Calculations on Pt5Au in P4/mmm (-2.4% biaxial strain in the (001) plane) with SevenNet-0 (machine-learned potential) yield a volume of 16 Å3/atom. With DFT (r2SCAN), we obtain for Ba2Zn3 in Immm, no. 71 a volume of 30 Å3/atom.